Computed values

| crystal | space group | system | method | remark | result |
|---|---|---|---|---|---|
| 4H-SiC | P63mc | vacancy of Si next to interstitial F, 4H polytype, charge -1, spin 1, on the hexagonal site of Si, about Cs symmetry, nucleus: C with 3 Si at 1.81 to 1.83 Å, with the most spin, mean of 3 alike | DD-PBE0 on HSE06 geometries | - | isotropic HFCC for ¹³C 50.8 MHz; ¹³C anisotropic hyperfine parameter b (A∥ = a + 2b) 23.6 MHz; integrated spin magnetization in the atom's Voronoi volume 0.513 electrons |
| cubic diamond (C) | - | Cu at a substitutional site (Cu$_\text{C}$), charge -1, spin 1, about C2v symmetry, nucleus: C with 4 C at 1.53 to 1.55 Å, 3.86 Å from the atom with the most spin, mean of 4 alike | r2SCAN on HSE06 geometries | in a test radical the isotropic part was over 25% off the all-electron value | isotropic HFCC for ¹³C 9.40 MHz; ¹³C anisotropic hyperfine parameter b (A∥ = a + 2b) 1.21 MHz |
| w-AlN | - | H-C pair (H$_\text{i}$–C$_\text{N}$), charge +1, spin 1/2, about Cs symmetry, nucleus: C with 1 H at 1.10 Å and 4 Al at 2.00 to 2.22 Å, part of the defect and with the most spin | r2SCAN on HSE06 geometries | in a test radical the isotropic part was over 25% off the all-electron value | isotropic HFCC for ¹³C 81.1 MHz; ¹³C anisotropic hyperfine parameter b (A∥ = a + 2b) 54.1 MHz |
| monoclinic ZrO$_2$ | - | C-on-O substitution (C$_\text{O}$), charge +1, spin 1/2, on the O site with 3 Zr at a mean 2.09 Å, about C1 symmetry, nucleus: C with 1 O at 1.38 Å and 3 Zr at 2.28 to 2.50 Å, part of the defect and with the most spin | HSE06 | this charge is never the stable one | isotropic HFCC for ¹³C 57.3 MHz; ¹³C anisotropic hyperfine parameter b (A∥ = a + 2b) 57.9 MHz; integrated spin magnetization in the atom's Voronoi volume 0.624 electrons; s contribution to the site's PAW-sphere spin magnetisation 0.019 electrons; p-projected spin magnetization within the atom's PAW sphere 0.316 electrons |
| diamond cubic Si | - | C-Sb pair (C$_\text{i}$–Sb$_\text{Si}$), charge 0, spin 1/2, about Cs symmetry, nucleus: C with 3 Si at 1.77 to 1.80 Å, part of the defect, 1.77 Å from the atom with the most spin | PBEsol on HSE06 geometries | rough, as it's sensitive to the k-mesh | isotropic HFCC for ¹³C 0.36 MHz; ¹³C anisotropic hyperfine parameter b (A∥ = a + 2b) 0.95 MHz |
| c-BN | - | C-on-N substitution (C$_\text{N}$), charge 0, spin 1/2, about C3v symmetry, nucleus: C with 4 B at 1.56 to 1.74 Å, part of the defect and with the most spin | PBEsol on HSE06 geometries | - | isotropic HFCC for ¹³C 13.5 MHz; ¹³C anisotropic hyperfine parameter b (A∥ = a + 2b) 31.8 MHz; integrated spin magnetization in the atom's Voronoi volume 0.278 electrons |